DFT results

* platinum tin selenide PtSnSe4 (space group C2/m): r2SCAN+rVV10 averaged Pt self-IFC 293 N/m, averaged Sn self-IFC 159 N/m, averaged Se self-IFC 132 N/m